With MS0, we obtain for Au₂NiSn (space group No. 160) (+3.6% shear, axes [11̄00] and [0001]) a calculated band gap of 0.0 eV.